* gas-phase ion-pair formation e⁻ + PhEt → CH2Ph⁺ + CH3⁻ + e⁻, parent molecule: ethylbenzene: B2GP-PLYP-D3(BJ)//ωB97X-D3(BJ) (remark: not checked against measurements) minimum energy thermochemically required for the reaction at 0 K 10.40 eV
* gas-phase electron-impact dissociative ionization MoOCl₄ + e⁻ → O⁺ + MoCl₄ + 2e⁻: r²SCAN-D4//ωB97X-D3(BJ) (remark: not checked against measurements) minimum energy thermochemically required for the reaction at 0 K 18.67 eV
* gas-phase electron-impact dissociative ionization OsOCl₃ + e⁻ → Cl⁺ + OsOCl₂ + 2e⁻: B2GP-PLYP-D3(BJ)//ωB97X-D3(BJ) (remark: not checked against measurements) minimum energy thermochemically required for the reaction at 0 K 15.42 eV
* the gas-phase dissociative electron attachment e⁻ + SiCl3(O2CH) → SiCl3⁻ + O2CH: r²SCAN-D4//ωB97X-D3(BJ) (remark: not checked against measurements) minimum energy thermochemically required for the reaction at 0 K 1.87 eV
* the gas-phase dissociative electron attachment e⁻ + InCl2(OH) → InCl2 + OH⁻: B2GP-PLYP-D3(BJ)//ωB97X-D3(BJ) (remark: not checked against measurements) minimum energy thermochemically required for the reaction at 0 K 1.70 eV
* dissociative electron capture by gaseous Y(OH)₃ to form the Y(OH)₂⁻ anion and neutral OH: r²SCAN-D4//ωB97X-D3(BJ) (remark: not checked against measurements) minimum energy thermochemically required for the reaction at 0 K 4.58 eV
* the gas-phase dissociative electron attachment e⁻ + RhMeF2 → RhF2 + CH3⁻: CCSD(T)//ωB97X-D3(BJ) (remark: not checked against measurements) minimum energy thermochemically required for the reaction at 0 K 1.85 eV
* reaction MoOF(g) + e⁻ → MoF⁺(g) + O⁻(g) + e⁻: PBE0-D3(BJ)//ωB97X-D3(BJ) (remark: not checked against measurements) minimum energy thermochemically required for the reaction at 0 K 12.91 eV